First-principles data

Formula & Space group & Theory & Mean electron mass [m_e] \\
\hline
CdSnBr$_6$ & R$\bar{3}$, rhombohedral & HSE06 & 0.38 \\
KAgTe & P6$_3$/mmc, hexagonal & MVS & 0.19 \\